an O vacancy with added H and OH near the interface of SiO2 on Si(001) (model 3) (0.3 Å into the Si from interface 1) was studied in HISS (remark: one site in one model; a lower structure may be missing; not checked against measurements), where its binding energy (positive if bound) relative to a free H atom and a free OH radical (charge 0 before and after) equals 6.61 eV, its binding energy (positive if bound) relative to a free H atom and a free OH radical (Fermi level at the VBM of Si) equals 6.61 eV, its binding energy (positive if bound) relative to a free H atom and a free OH radical (Fermi level at mid-gap of Si) equals 6.61 eV and its binding energy (positive if bound) relative to a free H atom and a free OH radical (Fermi level at the CBM of Si) equals 6.61 eV. Within DFT (r2SCAN), an O vacancy with added H and OH near the interface of SiO2 on the polar faces of 4H-SiC (0.7 Å into the amorphous SiO2 from interface 2, the C face, (000-1), of 4H-SiC against SiO2) (remark: one site in one model; a lower structure may be missing; its depth differs with its charge; not checked against measurements) is found to have a binding energy (positive if bound) relative to a free H atom and a free OH radical (charge 0 before and after) of 8.29 eV, a binding energy (positive if bound) relative to a free H atom and a free OH radical (Fermi level at the VBM of 4H-SiC) of 8.29 eV, a binding energy (positive if bound) relative to a free H atom and a free OH radical (Fermi level at mid-gap of 4H-SiC) of 8.29 eV and a binding energy (positive if bound) relative to a free H atom and a free OH radical (Fermi level at the CBM of 4H-SiC) of 8.29 eV.